Simulation summary

the reaction CH3OH* → CH2OH* + H* on Mo(321) precovered with 10.8 F per nm², 1.11 nm² cell; RPBE//rev-vdW-DF2 (remark: the reactant is unbound in this method, so this means little); activation barrier from the adsorbed reactant 1.38 eV
hydrogen loss from adsorbed (CH3)3CNH2 ((CH3)3CNH2* → CH3C(CH2)(CH3)NH2* + H*) on the Ru(0001) slab carrying 1.9 preadsorbed C5H4Me groups per nm², 1.59 nm² cell; RPBE//rev-vdW-DF2 (remark: the reactant is unbound in this method, so this means little); activation barrier from the adsorbed reactant 1.08 eV
SiH2Cl2* → SiH2Cl* + Cl* on a NiSi(111) slab (Ni/Si-terminated) with a preadsorbed Cp coverage of 1.9 nm⁻², 1.54 nm² cell; RPBE//rev-vdW-DF2 (remark: an adsorbed state may be short-lived; getting through the layer probably has a higher barrier; only an estimate, as no saddle converged; the reactant is unbound in this method, so this means little); activation barrier from the adsorbed reactant 0.23 eV
the reaction CH2NH2* → CH2NH* + H* on Si/Ti-terminated Ti5Si3(0001); rev-vdW-DF2 (remark: this method missed its lab check; the program warned about an electronic state); activation barrier from the adsorbed reactant 1.26 eV
Ir(cyclo-CH2CH2CHCHCH2CHCHCH)* → Ir* + cyclo-CH2CH2CHCHCH2CHCHCH* on Ir(100); optB88-vdW//rev-vdW-DF2 (remark: the same calculation in rev-vdW-DF2 missed its lab check; DFT didn't follow the whole path); activation barrier from the adsorbed reactant 1.04 eV
reaction Al(CH2CHCH2)(N(CH3)2)2* → Al(CH2CHCH2)(N(CH3)2)* + N(CH3)2* on Al-terminated Ni2Al3(10-11); optB88-vdW//rev-vdW-DF2 (remark: the same calculation in rev-vdW-DF2 missed its lab check); activation barrier from the adsorbed reactant 0.68 eV; energy of the transition state relative to the gas-phase reactant -2.79 eV
the reaction C2H6* → 2 CH3* on Rh(100); r²SCAN+rVV10//rev-vdW-DF2 (remark: the same calculation in rev-vdW-DF2 missed its lab check); activation barrier from the adsorbed reactant 1.63 eV; energy of the transition state relative to the gas-phase reactant 1.21 eV
RuHF4* → RuF4* + H* on Al/Ru-terminated RuAl(110); rev-vdW-DF2 (remark: this method missed its lab check); activation barrier from the adsorbed reactant 0.17 eV
the reaction Ta(CH3)Cl2* → TaCl2* + CH3* on N-terminated ε-TaN(10-11); optB88-vdW//rev-vdW-DF2 (remark: the same calculation in rev-vdW-DF2 missed its lab check); activation barrier from the adsorbed reactant 0.79 eV
NH2(ads) → NH(ads) + H(ads) on Al-terminated D023-ZrAl3(110); rev-vdW-DF2 (remark: this method missed its lab check); activation barrier from the adsorbed reactant 1.35 eV
SiH2Cl2(ads) → SiHCl2(ads) + H(ads) on CoSi2(111) (Si termination, Co precoverage 5.4 nm⁻²), 1.12 nm² cell; optB88-vdW//rev-vdW-DF2 (remark: the same calculation in rev-vdW-DF2 missed its lab check on clean surfaces' barriers; an adsorbed state may be short-lived; it may split as it lands; the top lies below the separated reactants or products); activation barrier from the adsorbed reactant -0.01 eV
reaction dmap* → CH3N(CH3)CH2C(CH3)O* + H* on Al/Ni-terminated NiAl(110) precovered with 6.4 O per nm², 0.94 nm² cell, dmap: 1-dimethylamino-2-propoxide; rev-vdW-DF2 (remark: this method missed its lab check on clean surfaces' barriers; the barrier may be too high, as the path starts above the reactants' lowest state; the surface itself rearranges; the search may have missed a lower arrangement of the layer); activation barrier from the adsorbed reactant 1.47 eV; energy of the transition state less that on the clean surface, both relative to the gas -0.40 eV